Q: What does PBEsol give for the band of the Si-O stretch of OH bonded to Si (mixed with the bend of OH bonded to Si; one mode per cell) at the reacting site after the step O-Hf(OMe)3* → O-HfH(OMe)2* + H2C=O (earlier: Hf(OMe)4 monomer binds at O-H and loses OMe as MeOH) on α-cristobalite SiO2(101) slab bearing 4.9 single silanols (≡Si-OH) per square nanometer of surface (cell covering 1.6 square nanometres) (remark: not checked against measurements; another conformer than in r2SCAN+rVV10; the product may have lower forms)?
A: The IR intensity per cell from the dynamic dipole normal to the surface is 7.9 km/mol.